Calculated properties

PBEsol+D3(BJ) predicts that PbSiSn₂ (space group Pmm2) (under biaxial strain of +0.75% in the (001) plane) (remark: doubtful) has a density of states within about 0.2 eV of the Fermi energy of 0.137 states/eV per atom.
LAK gives PdCoAl4 (space group R-3m) (at 10 GPa) a density of states within about 0.2 eV of the Fermi energy of 0.420 states/eV per atom.
PBEsol gives Co₅Fe₃ (space group Amm2) (under biaxial strain of -1.2% in the (001) plane) an atomic volume of 10.6 Å³/atom.
PET-OMat-S (machine-learned potential) gives C14 ScFe2 (space group P63/mmc) (-1% biaxial strain in the (10-10) plane) a strain energy of 1.736 meV per atom and a mean in-plane stress (negative in compression) of -1.997 GPa.
PET-OMat-S+D3(BJ) (machine-learned potential) predicts that BeGa₂O₄ (space group P2₁/m) (under biaxial strain of +2.4% in the (001) plane) has a strain energy of 8.133 meV per atom and a mean in-plane stress (negative in compression) of 4.670 GPa.
PET-OMat-S (machine-learned potential) predicts that BiNi₂SbY₂ (space group R3m) has a G_H of 55.01 GPa, a VRH Young's modulus of 135.2 GPa, an elastic tensor component C11 of 155.1 GPa, an elastic tensor component C12 of 45.19 GPa, an elastic tensor component C13 of 50.73 GPa and an elastic tensor component C33 of 145.5 GPa.
PBE predicts that Ga₂MgS₂Se₂ (space group C2) (under biaxial strain of +0.75% in the (001) plane) has a hole effective mass m_h* harmonically averaged over directions of 0.548 m_e, a strain energy of 0.659 meV per atom and a mean in-plane stress (negative in compression) of 0.509 GPa.
PBE gives CoFeMn₂ (space group P4mm) (under biaxial strain of +0.75% in the (110) plane) an a of 2.818 angstrom, a c-axis lattice parameter of 5.822 angstrom, a density of 8.070 g/cc, an average distance from each atom to its closest neighbor of 2.439 angstrom, a minimum distance from Mn to its nearest neighbors of 2.446 angstrom and a d_max from Mn to its first coordination shell of 2.508 angstrom.